First-principles data

Al2SbAs (P3m1), using the Ga2SbAs cell parameters
functional: DFT-PBE
average distance from each atom to its closest neighbor: 2.551 Å
⟨dNN⟩ (Al site, 4-fold coordination): 2.598 Å